Computed values

With HSE06 ΔSCF on r2SCAN+rVV10 geometries, we obtain for a surface Zr atom (bonded to 6 O, and to N of the adsorbate; 1.3 Å below the adsorbate-free surface's top heavy atom) beside intact adsorbed BuNH2 on hydroxylated monoclinic ZrO2(-111), with 4.5 bridging OH per nm² (coverage 0.75 per nm²) (remark: its lab check passed, but had no case like this; a bond of the surface opens; less sure for a transition metal in a compound) a XPS chemical shift of Zr 3d5/2 from the substrate component of 0.22 eV.